We ran DFT-PBEsol on BiInNi₃ (space group P6̄m2) and found that its compression modulus is 128 GPa.
We ran BEEF-vdW on Nb_Au in purple plague (Al₂Au) (space group Fm3̄m) (1-in-8 replacement) and found that its density of states within about 0.4 eV of the Fermi energy is 0.307 states/eV per atom.
We ran DFT (r2SCAN) on Pd_Mo in A15 PtMo₃ (space group Pm3̄n) (x_Pd = 8.33%) and found that its lattice constant a is 4.982 Å, its average nearest-neighbor distance at the 14-coordinate dopant site is 2.888 Å and its relative variation of the volume per atom is -0.117 %.
When Pt₅PdFe₂V (space group Fmm2) is calculated with DFT-PBEsol (remark: doubtful), the magnetic moment per atom is 0.60 Bohr magnetons per atom.
When the (100) CaBe2Ge2-type Pd₂SrSb₂ surface (thickness t = 6.9 Å) is calculated with MS-B86bl (remark: doubtful: it includes the strain energy of another functional's geometry), the specific surface energy is 0.74 J/m2.
We ran DFT-PBEsol on Au₂Rh₇La₃ (space group C2/m) and found that its density of states within about 0.4 eV of the Fermi energy is 0.794 states/eV per atom.
We ran DFT-PBEsol on a neutral Ga vacancy in Sc4RhZnGa2 (space group R-3m) (32-atom cell) and found that its density of states within about 0.4 eV of the Fermi energy is 0.627 states/eV per atom.
We ran SG4 on the (001) Rh₂W surface (space group I4₁/amd) (thickness t = 17.2 Å) (remark: doubtful: it includes the strain energy of another functional's geometry) and found that its specific surface energy is 3.55 J/m2.
We ran HISS on Pt_Cr× in PdPt₂Cr (space group P4/mmm) (cell size N_atoms = 32) and found that its density of states within about 0.4 eV of the Fermi energy is 0.519 states/eV per atom, its near-E_F spin polarization is 20.31 %, its total spin magnetic moment of the cell is 19.79 μ_B and its largest local spin magnetic moment μ_spin is 3.643 μ_B.
We ran hybrid DFT (HSE06) on the (010) BiSc₅Te₄ surface (space group Immm) (thickness t = 11.7 Å) and found that its density of states within about 0.2 eV of the Fermi energy is 0.482 states/eV per atom.
We ran DFT (r2SCAN) on WAgCu (space group I4mm) and found that its volume per atom is 14.7 Å3/atom.
When V_S× (4-fold site) in a sheet of Sn₂S₃ (cell size N_atoms = 30) is calculated with HISS, the EA is 4.44 eV.
We ran DFT-PBEsol on a (101) film of Al₆Ta (approx. thickness: 8 Å, orientation: {771} (parent cubic basis), substitution: Cu for outermost Al) and found that its E_vac − E_F is 4.24 eV.
When Si_Ge (site 7 of 9) in Sn₅Ge₉ (space group Imm2) (1-in-18 replacement) is calculated with DFT (r2SCAN), the density of states within about 0.4 eV of the Fermi energy is 0.069 states/eV per atom.
When Tl₃Eu (space group Pm3̄m) is calculated with DFT (r2SCAN), the magnetic moment per atom is 1.80 Bohr magnetons per atom.
When N_Se in In₂Ni₃Se₂ (space group R3̄m) (1-in-8 replacement) is calculated with hybrid DFT (HSE06), the density of states within about 0.4 eV of the Fermi energy is 0.285 states/eV per atom.
We ran DFT-PBEsol on Bi₂NdLi₃ (space group P3̄m1) and found that its theoretical VBM–CBM gap is 0.00 eV.
When the (100) surface of ScZn2Ga2 (space group I4/mmm) (3.9 Å film) is calculated with DFT (r2SCAN), the specific surface energy is 1.22 J/m2.
When the (112̄0) Co₅Rh₂ surface (space group R3̄m) (thickness t = 5.1 Å) is calculated with DFT-PBEsol, the specific surface energy is 2.67 J/m2.
When a (11-20) film of Ga₂In₂P₃As (thickness: approx. 10 Å, indexing: ordered cell) is calculated with DFT-PBEsol, the theoretical VBM–CBM gap is 1.25 eV.
When the (101̄0) InPdTi surface (space group P6₃/mmc) (thickness t = 8.0 Å) is calculated with DFT (r2SCAN) (remark: doubtful), the density of states within about 0.2 eV of the Fermi energy is 1.050 states/eV per atom.
When Ba substituting for K (next to 3 Bi and 6 K) in RbK2Bi (space group P-6m2) (1 in 12) is calculated with DFT-PBEsol (remark: doubtful: the moment doesn't fit the electron count, so bands are partly filled on this k-mesh), the theoretical gap between the highest occupied and lowest unoccupied levels is 0.000 eV.
We ran DFT (r2SCAN) on Ge substituting for As (site 3 of 3) in In8P4As3Sb (space group P3m1) (1 in 9) and found that its lattice constant a is 4.265 Å, its c-axis lattice parameter is 28.29 Å, its average nearest-neighbor distance at the 4-coordinate dopant site is 2.593 Å and its relative variation of the volume per atom is -0.152 %.
When Fe_Ir in IrZrP (space group P31m) (1-in-9 replacement) is calculated with DFT-PBEsol, the energy of substitution is 0.04 eV.
We ran HSEsol on the (111) RhCa₂ surface (space group Fm3̄m) (thickness t = 15.7 Å) and found that its E_vac − E_F is 2.66 eV.
We ran DFT-PBEsol on Li_Ga in Ga₂TiHf₂ (space group P4/mbm) (1-in-12 replacement) and found that its energy of substitution is 2.68 eV.
When V_Zr× in Zn₂Ir₄ZrHf (space group P4/mmm) (cell size N_atoms = 32) is calculated with hybrid DFT (HSE06), the density of states within about 0.4 eV of the Fermi energy is 0.245 states/eV per atom.
When Ga_Zn (next to 4 Al, 4 Ta and 4 Zn) in Al₃Zn₃Ta₂ (space group Pmmm) (1-in-12 replacement) is calculated with MACE-MPA-0 (machine-learned potential), the energy of substitution is 0.07 eV.
When As_Te (site 2 of 3) in Cd₄SeTe₃ (space group Pc) (1-in-12 replacement) is calculated with DFT (r2SCAN), the lattice constant a is 7.854 Å, the cell parameter along the b axis is 9.104 Å, the c-axis lattice parameter is 7.846 Å, the average nearest-neighbor distance at the 4-coordinate dopant site is 2.595 Å and the relative variation of the volume per atom is -1.545 %.
We ran mBEEF on the (010) Sn₂HfGeO₈ surface (space group Immm) (thickness t = 10.0 Å) (remark: doubtful: it includes the strain energy of another functional's geometry) and found that its specific surface energy is 1.10 J/m2.
We ran optPBE-vdW on Sn_Zr (6-fold site) in AlZr₃N₂ (space group P6₃/mmc) (1-in-24 replacement) (remark: doubtful: the cell's symmetry or starting geometry may have kept it from a lower structure) and found that its density of states within about 0.4 eV of the Fermi energy is 0.460 states/eV per atom.
We ran DFT (r2SCAN) on the (101̄0) Ni₂RhTe₆ surface (space group P3̄1m) (thickness t = 11.6 Å) (remark: doubtful: the cells may differ in a second way, such as a distortion that only some of them made, so their differences needn't come from the stated change) and found that its specific surface energy is 0.65 J/m2.